First-principles data

monoclinic HfO2, Co_Hf, net spin 4 μB at charge +1 and 5 μB at charge 0, in a metastable form at charge +1 / HSE06 hybrid DFT (remark: the same atoms are lower as another defect; may be a broken-symmetry spin state; such values missed their lab check) / ħω_eff, charge state q = +1, along the +1/0 configuration coordinate 24 meV / ΔE_rel at q = 0, initial geometry q = +1 1.22 eV / SHR in charge state 0, from the geometry of charge state +1 37 / ħω_eff, charge state q = 0, along the +1/0 configuration coordinate 28 meV / free-to-bound emission linewidth at 0 K (electron capture in charge state +1) 0.53 eV